Crystal & Symmetry & Case & Theory & Remark & Result & observed \\
\hline
PtO$_8$ICl & R3 & - & DFT-LDA & doubtful & hole eff. mass (directional harmonic avg.) 4.367 mₑ & - \\
NaAg2SbS4 & I-42m & - & DFT (PBE) & doubtful & hole eff. mass (directional harmonic avg.) 0.821 mₑ & - \\
SnO2 & P42/nmc & on the lattice of ZrO2 & DFT (PBEsol) & - & hole eff. mass (directional harmonic avg.) 1.109 mₑ & - \\
K$_2$Li$_8$TaNbO$_{10}$ & P1 & - & optB88-vdW & - & hole eff. mass (directional harmonic avg.) 2.292 mₑ & - \\
GaAl5P6 & Cm & - & r2SCAN meta-GGA & - & hole eff. mass (directional harmonic avg.) 0.339 mₑ & - \\
Ba$_3$HfTi$_2$O$_9$ & Pmm2 & - & LAK & doubtful & hole eff. mass (directional harmonic avg.) 1.333 mₑ & - \\
TeCl2 & P42/mnm & - & GLLB-SC & - & hole eff. mass (directional harmonic avg.) 2.248 mₑ & - \\
ordered W$_{0.25}$Mo$_{0.75}$S$_2$ & P$\bar{6}$m2 & - & DFT-LDA & - & hole eff. mass (directional harmonic avg.) 0.773 mₑ & - \\
LiBiO3 & R-3 & - & DFT (PBE) & - & hole eff. mass (directional harmonic avg.) 3.256 mₑ; elastic modulus C$_{11}$ 154.0 GPa; elastic modulus C$_{12}$ 71.34 GPa; elastic modulus C$_{13}$ 11.77 GPa; elastic modulus C$_{33}$ 69.09 GPa & - \\
ScInO$_3$ & R32 & +1% biaxial strain parallel to (0001) & optB86b-vdW & - & hole eff. mass (directional harmonic avg.) 1.496 mₑ & - \\
Ga$_6$Se$_5$S & Cm & - & PBE+D3(BJ) & - & hole eff. mass (directional harmonic avg.) 0.238 mₑ & - \\
Pb$_2$GeSiO$_8$ & Cmm2 & - & mBJ & - & hole eff. mass (directional harmonic avg.) 2.471 mₑ & - \\
AlSi$_2$TaO$_8$ & I$\bar{4}$m2 & - & DFT (PBEsol) & - & hole eff. mass (directional harmonic avg.) 1.892 mₑ & - \\
Mg$_4$HfTiO$_8$ & C2/m & - & r2SCAN meta-GGA & doubtful & hole eff. mass (directional harmonic avg.) 1.854 mₑ & - \\
beta-trilithium phosphate & - & - & rSCAN & - & hole eff. mass (directional harmonic avg.) 3.216 mₑ & - \\
lithium orthotitanate & Cmcm & - & GLLB-SC & doubtful & hole eff. mass (directional harmonic avg.) 2.533 mₑ & - \\
YScAl$_2$N$_4$ & C2/m & - & DFT (PBEsol) & - & hole eff. mass (directional harmonic avg.) 0.464 mₑ; isotropic shear modulus μ (Hill approximation) 116.3 GPa; isotropic Young's modulus in the Voigt–Reuss–Hill (VRH) scheme 293.2 GPa; VRH Poisson's ratio 0.260; aggregate compressional wave velocity V$_P$ 8.654 km/s & - \\
ordered Sc$_{0.5}$In$_{0.5}$N & Pmn2$_1$ & - & DFT (PBEsol) & - & hole eff. mass (directional harmonic avg.) 1.097 mₑ; isotropic shear modulus μ (Hill approximation) 45.94 GPa; isotropic Young's modulus in the Voigt–Reuss–Hill (VRH) scheme 124.3 GPa; VRH Poisson's ratio 0.353; aggregate compressional wave velocity V$_P$ 6.200 km/s & - \\
Pb$_3$CdS$_4$ & R$\bar{3}$m & - & DFT (PBEsol) & - & hole eff. mass (directional harmonic avg.) 0.285 mₑ & - \\
PbSrSn$_2$O$_6$ & Fm$\bar{3}$m & - & DFT (PBE) & doubtful & hole eff. mass (directional harmonic avg.) 1.218 mₑ & - \\
rock-salt barium monoselenide & - & P = 1.5 GPa & PBE+D3(BJ) & - & hole eff. mass (directional harmonic avg.) 0.450 mₑ & - \\
ordered Sn$_{0.2}$Si$_{0.8}$C & R3m & +1.5% biaxial strain parallel to (10$\bar{1}$0), zero out-of-plane strain & PBE+D3(BJ) & - & hole eff. mass (directional harmonic avg.) 0.570 mₑ & - \\
cotunnite hafnium dioxide & Pnma & P = 1.5 GPa & DFT (PBE) & - & hole eff. mass (directional harmonic avg.) 1.049 mₑ & - \\
sodium hexafluorophosphate & Fm$\bar{3}$m & - & DFT (PBEsol) & doubtful & hole eff. mass (directional harmonic avg.) 6.356 mₑ & - \\
LiBiTeO$_6$ & Imma & +1.5% biaxial strain parallel to (001) & DFT (PBEsol) & doubtful: the gap is so narrow that the bands may be inverted & hole eff. mass (directional harmonic avg.) 2.454 mₑ & - \\
NaTaSO$_2$ & P4/mmm & +2% biaxial strain parallel to (110) & DFT-LDA & doubtful & hole eff. mass (directional harmonic avg.) 0.409 mₑ & - \\
Zr2N2O & I4/mmm & - & r2SCAN meta-GGA & doubtful & hole eff. mass (directional harmonic avg.) 0.754 mₑ & - \\
rhombohedral germanium monotelluride & - & - & DFT (PBEsol) & - & hole eff. mass (directional harmonic avg.) 0.134 mₑ & hole mass 0.3 m_e (2e+20 carriers per cm³, density-of-states) \\
ScB$_2$N$_3$ & Fmm2 & - & GLLB-SC & - & hole eff. mass (directional harmonic avg.) 1.655 mₑ & - \\
CdHgZn$_3$S$_5$ & R3m & -1.5% biaxial strain parallel to (11$\bar{2}$0) & DFT (PBEsol) & - & hole eff. mass (directional harmonic avg.) 0.395 mₑ; strain energy E$_s$ 3.574 meV atom⁻¹; mean in-plane normal stress in the tension-positive convention -1.643 GPa & - \\
ordered Ge$_{1.5}$Si$_{1.5}$N$_4$ & C2 & uniaxial strain ∥ [001]: +1.2% & DFT (PBE) & doubtful & hole eff. mass (directional harmonic avg.) 1.391 mₑ & - \\
ordered Mg$_{0.5}$Zn$_{0.5}$O & R$\bar{3}$m & strained +2.4% in shear between [11$\bar{2}$0] and [1$\bar{1}$00] & DFT (PBE) & - & hole eff. mass (directional harmonic avg.) 1.193 mₑ; strain energy E$_s$ 1.672 meV atom⁻¹; shear stress component 2.259 GPa & - \\